When Ba6BiTe2I3 (space group #12) is calculated with r²SCAN+rVV10, the plasma frequency is 3.02 eV, the root-mean-square Fermi velocity is 6.44 ×10⁵ m/s, the λ × ρ0 is 35.6 ×10⁻¹⁶ Ω m², the lowest free-carrier plasma energy is 2.93 eV, the ħω_p (max) is 3.08 eV and the figure of merit ρλ along the optimal transport axis is 34.9 ×10⁻¹⁶ Ω m². We ran DFT (r2SCAN) on YCoC2 (space group #9) and found that its plasma frequency is 0.93 eV, its root-mean-square Fermi velocity is 1.48 ×10⁵ m/s, its λ × ρ0 is 91.4 ×10⁻¹⁶ Ω m², its lowest free-carrier plasma energy is 0.58 eV, its ħω_p (max) is 1.07 eV and its figure of merit ρλ along the optimal transport axis is 69.1 ×10⁻¹⁶ Ω m². We ran DFT (r2SCAN) on Cu2Zn3Al (space group #70) and found that its plasma frequency is 7.76 eV, its root-mean-square Fermi velocity is 10.5 ×10⁵ m/s, its λ × ρ0 is 9.55 ×10⁻¹⁶ Ω m², its lowest free-carrier plasma energy is 7.24 eV, its ħω_p (max) is 8.10 eV and its figure of merit ρλ along the optimal transport axis is 8.76 ×10⁻¹⁶ Ω m². When Ba3PAt2 (space group C2/m) is calculated with r²SCAN+rVV10, the plasma frequency is 2.42 eV, the root-mean-square Fermi velocity is 4.41 ×10⁵ m/s, the λ × ρ0 is 38.7 ×10⁻¹⁶ Ω m², the lowest free-carrier plasma energy is 2.07 eV, the ħω_p (max) is 2.58 eV and the figure of merit ρλ along the optimal transport axis is 34.0 ×10⁻¹⁶ Ω m². We ran DFT (r2SCAN) on SrMg2AuZn (space group #107) and found that its plasma frequency is 5.90 eV, its root-mean-square Fermi velocity is 7.53 ×10⁵ m/s, its λ × ρ0 is 11.6 ×10⁻¹⁶ Ω m², its lowest free-carrier plasma energy is 5.85 eV, its ħω_p (max) is 5.93 eV and its figure of merit ρλ along the optimal transport axis is 10.9 ×10⁻¹⁶ Ω m². We ran DFT (r2SCAN) on BaNiIn3 (space group #107) and found that its plasma frequency is 4.57 eV, its root-mean-square Fermi velocity is 5.85 ×10⁵ m/s, its λ × ρ0 is 14.6 ×10⁻¹⁶ Ω m², its lowest free-carrier plasma energy is 4.15 eV, its ħω_p (max) is 4.76 eV and its figure of merit ρλ along the optimal transport axis is 13.2 ×10⁻¹⁶ Ω m². We ran r²SCAN+rVV10 on LaCeCu2Bi2Sb2 (space group #99) and found that its plasma frequency is 3.80 eV, its root-mean-square Fermi velocity is 5.98 ×10⁵ m/s, its λ × ρ0 is 24.6 ×10⁻¹⁶ Ω m², its lowest free-carrier plasma energy is 1.77 eV, its ħω_p (max) is 4.48 eV and its figure of merit ρλ along the optimal transport axis is 19.0 ×10⁻¹⁶ Ω m². We ran DFT (r2SCAN) on CeS2 (cerium disulfide) (space group #62) and found that its plasma frequency is 0.26 eV, its root-mean-square Fermi velocity is 1.51 ×10⁵ m/s, its lowest free-carrier plasma energy is 0.18 eV, its ħω_p (max) is 0.33 eV, its figure of merit ρλ along the optimal transport axis is 957 ×10⁻¹⁶ Ω m² and its spin polarization of the current is 100 %. We ran DFT (r2SCAN) on Sc2Zr3 (space group #166) and found that its plasma frequency is 3.41 eV, its root-mean-square Fermi velocity is 2.79 ×10⁵ m/s, its λ × ρ0 is 12.3 ×10⁻¹⁶ Ω m², its lowest free-carrier plasma energy is 2.71 eV, its ħω_p (max) is 3.72 eV and its figure of merit ρλ along the optimal transport axis is 10.5 ×10⁻¹⁶ Ω m². When Ti5Si2P (space group I4/mcm) is calculated with DFT (r2SCAN), the plasma frequency is 2.61 eV, the root-mean-square Fermi velocity is 2.23 ×10⁵ m/s, the λ × ρ0 is 17.6 ×10⁻¹⁶ Ω m², the lowest free-carrier plasma energy is 2.40 eV, the ħω_p (max) is 2.70 eV and the figure of merit ρλ along the optimal transport axis is 17.1 ×10⁻¹⁶ Ω m². We ran r²SCAN+rVV10 on Mg2In2Bi (space group P4/mbm) and found that its plasma frequency is 6.34 eV, its root-mean-square Fermi velocity is 10.0 ×10⁵ m/s, its λ × ρ0 is 13.1 ×10⁻¹⁶ Ω m², its lowest free-carrier plasma energy is 5.72 eV, its ħω_p (max) is 7.42 eV and its figure of merit ρλ along the optimal transport axis is 10.3 ×10⁻¹⁶ Ω m². We ran DFT (r2SCAN) on Rh4InSb3 (space group Pm) and found that its plasma frequency is 3.40 eV, its root-mean-square Fermi velocity is 6.71 ×10⁵ m/s, its λ × ρ0 is 29.5 ×10⁻¹⁶ Ω m², its lowest free-carrier plasma energy is 2.46 eV, its ħω_p (max) is 4.58 eV and its figure of merit ρλ along the optimal transport axis is 16.3 ×10⁻¹⁶ Ω m². We ran DFT (r2SCAN) on ScCu2Zn4 (space group #139) and found that its plasma frequency is 5.24 eV, its root-mean-square Fermi velocity is 6.80 ×10⁵ m/s, its λ × ρ0 is 12.6 ×10⁻¹⁶ Ω m², its lowest free-carrier plasma energy is 5.03 eV, its ħω_p (max) is 5.62 eV and its figure of merit ρλ along the optimal transport axis is 11.2 ×10⁻¹⁶ Ω m². We ran DFT (r2SCAN) on BaLaSi2 (space group #38) and found that its plasma frequency is 2.07 eV, its root-mean-square Fermi velocity is 3.19 ×10⁵ m/s, its λ × ρ0 is 40.9 ×10⁻¹⁶ Ω m², its lowest free-carrier plasma energy is 1.32 eV, its ħω_p (max) is 2.86 eV and its figure of merit ρλ along the optimal transport axis is 23.0 ×10⁻¹⁶ Ω m². We ran DFT (r2SCAN) on Sc5Te (space group #123) and found that its plasma frequency is 1.72 eV, its root-mean-square Fermi velocity is 1.80 ×10⁵ m/s, its λ × ρ0 is 32.0 ×10⁻¹⁶ Ω m², its lowest free-carrier plasma energy is 1.44 eV, its ħω_p (max) is 1.85 eV and its figure of merit ρλ along the optimal transport axis is 27.0 ×10⁻¹⁶ Ω m². We ran DFT (r2SCAN) on YPdAs (space group #194) and found that its plasma frequency is 1.95 eV, its root-mean-square Fermi velocity is 3.28 ×10⁵ m/s, its λ × ρ0 is 52.8 ×10⁻¹⁶ Ω m², its lowest free-carrier plasma energy is 1.67 eV, its ħω_p (max) is 2.08 eV and its figure of merit ρλ along the optimal transport axis is 49.5 ×10⁻¹⁶ Ω m².